single O vacancy in the near-interface region of an amorphous SiO2/(010)-oriented β-Ga2O3 structure, site 3.7 Å inside β-Ga2O3, measured from interface 1, coordinated by 3 Ga by TASK (remark: one site in one model; a metastable level in HSE06; the same calculation in HSE06 missed its lab check) => (+2/+1) defect level above E_V of β-Ga2O3 2.46 eV, (+1/0) defect level above E_V of β-Ga2O3 2.09 eV